Lu<sub>2</sub>NiZnSi<sub>2</sub> (#25); r2SCAN; energy of formation -0.72 eV per atom
Sc3VO4Cl4 (Fmm2); HSE06+D3(BJ); energy of formation -3.00 eV per atom
MoTa<sub>3</sub>Nb<sub>2</sub>C<sub>3</sub> (#156); LDA; energy of formation -0.55 eV per atom
ordered Zr<sub>0.5</sub>Hf<sub>0.5</sub>Ir<sub>3</sub> (#123); PBEsol; energy of formation -0.75 eV per atom
CaLiAl (#189); r2SCAN; energy of formation -0.06 eV per atom
RbAgH<sub>2</sub>Cl<sub>4</sub> (#23); MACE-MPA-0 (machine-learned potential); energy of formation -1.00 eV per atom
LaRhGe (#109); PBEsol; energy of formation -0.87 eV per atom
MgLa<sub>2</sub>GeO<sub>6</sub> (#12); PBEsol; energy of formation -2.93 eV per atom